{"formula": "CoZr6Cl15", "sg": "Im-3m", "case": "evaluated at temperature T = 600 K", "xc": "r²SCAN", "frequency at which the normalised accumulated lattice thermal conductivity for 100 nm crystallites reaches 50% [cm^-1]": 34, "frequency at which the normalised accumulated lattice thermal conductivity for 100 nm crystallites reaches 90% [cm^-1]": 166}
{"formula": "MgIn2F4", "sg": "C2/c", "xc": "r²SCAN", "electron Fröhlich parameter α_e": 2.92, "electron polaron stabilization energy [meV]": 101, "polaron mass for electrons [m0]": 1.3, "hole polaron effective mass [m0]": 1.8}
{"formula": "Pd6Cu2Au", "sg": "Fmmm", "xc": "r²SCAN", "absolute value of eQV_zz/h at the gold nucleus [MHz]": 60.5, "frequency of the uppermost Au NQR line [MHz]": 33.2}
{"formula": "Al4B6O15", "sg": "R3", "case": "native B interstitial (B_i)", "xc": "DD-RSH-CAM", "remark": "further charges may be stable", "double acceptor level (-2/-1) above E_v [eV]": 9.20, "double acceptor level (-2/-1) below E_c [eV]": 1.23, "triple acceptor level (-3/-2) above E_v [eV]": 9.29, "triple acceptor level (-3/-2) below E_c [eV]": 1.15}
{"formula": "BeZnGe2As4", "sg": "I-4", "case": "H interstitial (H_i)", "xc": "HSE", "transition level (-1/+1) above E_v [eV]": 0.88, "transition level (-1/+1) below E_c [eV]": 0.42}
{"formula": "Zr2IrGa2", "sg": "P4/mbm", "xc": "r²SCAN", "EFG V_zz (Ir) [×10²¹ V/m²]": 14.9, "asymmetry parameter η of the Ir EFG tensor": 0.00}
{"formula": "cubic ZrP2O7", "sg": "Pa-3", "case": "holes", "xc": "r2SCAN with spin–orbit coupling", "remark": "The holes are so heavy that they may hop rather than move in bands, which the calculation assumes", "(S²σ/τ)_max at T = 300 K [×10¹⁰ W/(m K² s)]": 9.6, "(S²σ/τ)_max at T = 600 K [×10¹⁰ W/(m K² s)]": 9.2, "(S²σ/τ)_max at T = 900 K [×10¹⁰ W/(m K² s)]": 9.8}
{"formula": "orthorhombic Zr3N4", "xc": "HSE06 with spin–orbit coupling", "Seebeck coefficient at zero doping and 900 K with 1/τ(E) ∝ DOS(E) [μV/K]": 718}
{"formula": "antiperovskite MgCo3C", "sg": "Pm-3m", "xc": "r2SCAN with spin–orbit coupling", "magnetic anisotropy energy density [MJ/m³]": -1.39, "magneto-crystalline anisotropy energy E_MCA [meV per magnetic atom]": -0.23}
{"formula": "Mg4P6ON12", "sg": "I-43m", "case": "evaluated at temperature T = 300 K", "xc": "r²SCAN", "median v_g (heat carriers) [km/s]": 4.9}
{"formula": "TiNiIrZn", "sg": "I-4m2", "xc": "r²SCAN", "absolute value of eQV_zz/h at the nickel nucleus [MHz]": 0.491, "frequency of the uppermost Ni NQR line [MHz]": 0.246, "EFG V_zz (Ir) [×10²¹ V/m²]": 5.39, "asymmetry parameter η of the Ir EFG tensor": 0.00, "absolute value of eQV_zz/h at the iridium nucleus [MHz]": 106, "frequency of the uppermost Ir NQR line [MHz]": 53.2}
{"formula": "BaTiO3", "sg": "C2221", "case": "Ta on Ti's site, site 4a at 0.03 0 0, in the growth that favours it most", "xc": "r2SCAN with HSE06 band edges", "remark": "further charges may be stable", "defect formation energy at the valence band maximum (q = 0) [eV]": 0.27}
{"formula": "TlPbVBr6", "sg": "P312", "xc": "r2SCAN with spin–orbit coupling", "magnetic anisotropy energy density [MJ/m³]": -0.19, "magneto-crystalline anisotropy energy E_MCA [meV per magnetic atom]": -0.36}
{"formula": "SrZnO2", "sg": "Pnma", "case": "Cl-for-O substitution (ClO), 4c site (0.26, 0.25, 0.46), most favorable growth conditions for this defect", "xc": "r2SCAN with HSE06 band edges", "defect formation energy with E_F halfway between the VBM and CBM [eV]": 0.68}
{"formula": "chalcopyrite MgSnAs2", "xc": "r2SCAN+rVV10", "root-mean-square displacement of Mg along one axis at 298 K [angstrom]": 0.122, "root-mean-square displacement of Sn along one axis at 298 K [angstrom]": 0.105, "root-mean-square displacement of As along one axis at 298 K [angstrom]": 0.107}
{"formula": "EuCrGeO5", "sg": "Pbam", "xc": "r2SCAN+U shifted to the HSE06 gap", "refractive index n (λ = 589 nm)": 1.92}
{"formula": "Sb2Te5", "sg": "C2/m", "case": "electron transport", "xc": "r2SCAN with spin–orbit coupling", "remark": "The undoped crystal's own electrons and holes change the coefficient by 10 μV/K or more up to 10¹⁹ per cm³ at 600 K and up to 10¹⁹ at 900 K, and the second set's often at heavier doping and lower temperature too. Those values hang on the gap, and on giving electrons and holes the same relaxation time. r2SCAN usually makes a gap too narrow. HSE06 gives these bands a gap of 0.49 eV", "S (300 K, doping 1e+21 cm⁻³) [μV/K]": -36}
{"formula": "MnGeTe4", "sg": "P2/m", "xc": "r2SCAN with spin–orbit coupling", "m_L(Mn) with the spin axis along [1 0 0.17] [μB]": 0.063}
{"formula": "Zr2Ni2GaSb", "sg": "I-42d", "xc": "r²SCAN", "hole polaron effective mass [m0]": 1.4}
{"formula": "Ti3Fe2Ag", "sg": "P4/mmm", "xc": "r2SCAN with spin–orbit coupling", "magnetic anisotropy energy density [MJ/m³]": -0.20, "magneto-crystalline anisotropy energy E_MCA [meV per magnetic atom]": -0.055}
{"formula": "RhPt4Cu7", "sg": "P-3m1", "xc": "r2SCAN with spin–orbit coupling", "magnetic anisotropy energy density [MJ/m³]": -0.35, "magneto-crystalline anisotropy energy E_MCA [meV per magnetic atom]": -0.34}
{"formula": "Al4TiO8", "sg": "C2/m", "case": "vanadium-for-Ti substitution", "xc": "r2SCAN with HSE06 band edges", "ZPL (h⁺ capture at q = 0) [eV]": 2.10, "Franck–Condon relaxation energy on hole trapping by the 0 charge state [eV]": 0.97, "average phonon energy for hole capture in charge state 0 [meV]": 86, "S (Huang–Rhys, lower bound) for h⁺ capture at q = 0": 11.3, "classical hole capture barrier from the configuration coordinate diagram (initial charge 0) [eV]": 0.33, "peak photon energy emitted if hole capture by the 0 charge state is radiative [eV]": 1.13}
{"formula": "In9Ga2Sn", "sg": "P4/mmm", "xc": "r²SCAN", "convex hull distance ΔE_hull [meV/atom]": 75}
{"formula": "Ba3CdTa2O9", "sg": "P-3m1", "case": "W-for-Ta substitution (WTa), growth conditions giving the lowest defect formation energy", "xc": "r2SCAN with HSE06 band edges", "remark": "further charges may be stable", "defect formation energy with E_F halfway between the VBM and CBM [eV]": -0.36}
{"formula": "LaYO3", "sg": "Imma", "xc": "GW (G0W0@r2SCAN)", "calculated E_g [eV]": 5.65}
{"formula": "AuVTe4", "sg": "P21/c", "case": "gold-197 Mössbauer spectra", "xc": "r2SCAN+rVV10", "quadrupole splitting (QS) at the Au site [mm/s]": 0.21, "EFG V_zz (Au) [×10²¹ V/m²]": 1.73, "asymmetry parameter η of the Au EFG tensor": 0.98}
{"formula": "o-HfO2", "sg": "Pca21", "case": "Co interstitial (Co_i), growth conditions giving the lowest defect formation energy", "xc": "r2SCAN with HSE06 band edges", "defect formation energy at the valence band maximum (q = +3) [eV]": -4.37, "defect formation energy at the valence band maximum (q = +2) [eV]": -2.41, "defect formation energy at the valence band maximum (q = +1) [eV]": 0.17, "defect formation energy at the valence band maximum (q = 0) [eV]": 4.16, "defect formation energy at the valence band maximum (q = -1) [eV]": 9.08}
{"formula": "ceria (CeO2)", "sg": "Fm-3m", "case": "at the r2SCAN geometry", "xc": "G0W0@r2SCAN", "calculated E_g [eV]": 3.25, "experiment": "band gap = 3.2 eV (cubic)"}
{"formula": "MoSeS", "sg": "P-3m1", "xc": "HSE06 with spin–orbit coupling", "intrinsic carrier concentration at 600 K [per cm³]": 7.1e+14}
{"formula": "Sn3GeO8", "sg": "Immm", "case": "Sb-for-Ge substitution (SbGe), growth conditions giving the lowest defect formation energy", "xc": "r2SCAN with HSE06 band edges", "remark": "further charges may be stable; Its formation energy is below zero at every Fermi level, so either the crystal takes up this defect in bulk, or a competing phase that would limit it isn't listed", "defect formation energy at the valence band maximum (q = 0) [eV]": -0.12}
{"formula": "cubic PbF2(111) on top of trigonal ZrS2(0001)", "xc": "r2SCAN+rVV10 with HSE06 band edges", "remark": "this method missed its lab check", "conduction band offset ΔE_c (positive if lower in ZrS2) [eV]": 3.42}
{"formula": "Zr3NiIr2In2Al", "sg": "Amm2", "xc": "r²SCAN", "EFG V_zz (Ir) [×10²¹ V/m²]": 41.2, "asymmetry parameter η of the Ir EFG tensor": 0.34}